With r²SCAN+rVV10, we obtain for the reaction SiH2(g) → SiH2* (addition to dangling bonds; the Si atom bridges the two sites) at two neighbouring atoms of a step's edge (bare Si and bare Si) on Si(001)-(2×1) with SB steps lacking rebonded edge atoms and H passivation away from the reaction site (surface supercell of 4.73 nm²) (remark: this method missed its lab check on barriers; a barrierless path may exist; a spin crossing wasn't calculated; its electronic state is in doubt) a forward reaction barrier from the adsorbed state of 0.08 eV.
With HSE06-D3(BJ)//r²SCAN+rVV10, we obtain for the reaction Ru(C6H6)(chd) → Ru(C6H6)* + chd (with further changes of bonds; Ru(C6H6)(chd) = (benzene)(1,3-cyclohexadiene)ruthenium) on methylated a-SiO2 (SiOCH model) with 2.8 Si-CH3 and 1.4 OH per nm² (supercell area of 1.45 nm²) (remark: r2SCAN+rVV10 missed its lab check on barriers; a lower path may exist; one patch of a glass that a learned potential made; other bonds change too; the slab may have a lower form) a transition-state energy relative to the adsorbed state of 2.27 eV and a transition-state energy referenced to the reactants at infinite separation of 1.37 eV.